DFT results

formula	case	method	remark	result
a perfect crystal of L12 Al3Sc	pulled normal to (111) at 0 K with the lateral lattice held and no shear, in its smallest cell, which allows no slip, tension positive	DFT-r2SCAN	-	normal stress σ at a strain of 18% 16.2 GPa; normal stress σ at a strain of 21% 16.4 GPa; normal stress σ at a strain of 21.75% 16.4 GPa; normal stress σ at a strain of 22.5% 16.3 GPa; normal stress σ at a strain of 24% 16.1 GPa; normal stress σ at a strain of 27% 15.6 GPa
Pb-substituted Σ7 (321)[-111] symmetric tilt GB of fcc Al	GB coverage of one Pb atom per 0.30 nm², uniaxial strain along the GB normal at 0 K with no lateral strain, 52-site bicrystal supercell, shortest dimension 4.9 Å, 14 Å between GBs, zero strain at the solute-free bicrystal length, positive in tension	DFT-r2SCAN	a rearranged structure's, as it has already given way in part	normal stress σ at a strain of 21% 5.3 GPa
perfect crystal of C11b MoSi2	uniaxial extension normal to (112), 0 K, transverse dimensions held constant, no shearing, minimal periodic cell forbids slip, + = tension	DFT-r2SCAN	-	normal stress σ at a strain of 15.75% 36.9 GPa; normal stress σ at a strain of 16.5% 36.7 GPa; normal stress σ at a strain of 18% 35.8 GPa; normal stress σ at a strain of 21% 31.5 GPa; normal stress σ at a strain of 24% 27.2 GPa
defect-free fcc Cu	uniaxial extension normal to (551), 0 K, transverse dimensions held constant, no shearing, minimal periodic cell forbids slip, + = tension	DFT-PBEsol	-	normal stress σ at a strain of 33.75% 23.0 GPa; normal stress σ at a strain of 34.5% 22.9 GPa; normal stress σ at a strain of 36% 22.9 GPa; normal stress σ at a strain of 39% 22.8 GPa; normal stress σ at a strain of 42% 22.5 GPa
(11-21)/[1-100] STGB of close-packed hexagonal Ti	0 K tensile test normal to the GB at fixed cross section, bicrystal model with 36 sites, 5.1 Å smallest width and 13 Å GB spacing, plane waves up to 450 eV, elongation relative to the clean bicrystal, tension positive	DFT-PBEsol	a lower structure of the boundary may exist; the cell's two boundaries interact	normal stress σ at a strain of 0% 0.0 GPa; normal stress σ at a strain of 3% 4.6 GPa; normal stress σ at a strain of 6% 8.3 GPa; normal stress σ at a strain of 9% 11.1 GPa; normal stress σ at a strain of 12% 13.3 GPa; normal stress σ at a strain of 15% 15.1 GPa
Bi substituting for Au at the Σ7 (321)[-111] symmetric tilt grain boundary in fcc Au	one Bi atom per 0.32 nm² of boundary, pulled along its normal at 0 K with the lateral lattice held, 44-site bicrystal 5.1 Å across at its narrowest with boundaries 12 Å apart, strain counted from the clean bicrystal's length, tension positive	RPBE	-	normal stress σ at a strain of 15% 4.0 GPa